Mg_{i} in sphalerite (zinc sulfide) was studied in DD-RSH-CAM, where its distance from the Mg atom to its nearest neighbour, S (charge +2) equals 2.33 Å and its distance from the Mg atom to its nearest neighbour, S (charge +1) equals 2.40 Å.